{"formula": "hafnium mercury tin boride (Hf2HgSnB3)", "sg": "P-3m1, #164", "xc": "r2SCAN", "volume [Å³/atom]": 15}
{"formula": "magnesium zinc oxide (Mg3ZnO4)", "sg": "P63/mmc, #194", "xc": "r2SCAN+rVV10", "volume [Å³/atom]": 11}
{"formula": "Se13Ta10Te5", "sg": "Cmc21, #36", "xc": "r2SCAN+rVV10", "volume [Å³/atom]": 23}
{"formula": "CuLi2O4P", "sg": "Cmcm, #63", "xc": "HSE06", "volume [Å³/atom]": 11}